First-principles data

bare Mo(110) surface relative to amorphous SiO$_2$ with 4.1 OH nm⁻², initial uptake of MoCl5 after the inhibitor butylphosphonic acid (100 Pa; a full layer wherever it stays), precursor at 10 Pa by transition-state theory on optB88-vdW//r2SCAN+rVV10 (no better than guessing on published processes) (remark: r2SCAN+rVV10 missed its lab check on sticking probabilities; first steps on ideal surfaces, not a film's selectivity; one patch of a glass that a learned potential made; the limits are for a further step that takes 1 s or no time; the slab has a lower form; this approach missed its lab check on selectivity; uptake on SiO2 is rough) -> minimum log10 ratio of the uptake rate on Mo(110) to that on SiO$_2$ at 250 °C -36.5, maximum log10 ratio of uptake rates, Mo(110) over SiO$_2$, at 250 °C (upper bound) 2.4